compound & symmetry & functional & D(E) averaged from about 0.2 eV below to about 0.2 eV above EF [states/eV per atom] \\
\hline
CaMgNi4 & F-43m & WC & 1.074 \\